Simulation summary

Task: estimate the hybrid DFT (HSE06) result for HfNbCu₂Si₄ (#99).
Answer: E_form -0.49 eV atom⁻¹

Q: What does r2SCAN+D3(BJ) give for AlS (#166)?
A: The mean atomic volume is 21.7 Å^3/atom.